Simulation summary

Ga2AlN3 (P3m1), at 5 GPa by r²SCAN → (V − V0)/V0 -2.330 %
tetragonal SnScTe (P4/nmm), under 4 GPa pressure by r²SCAN → (V − V0)/V0 -5.484 %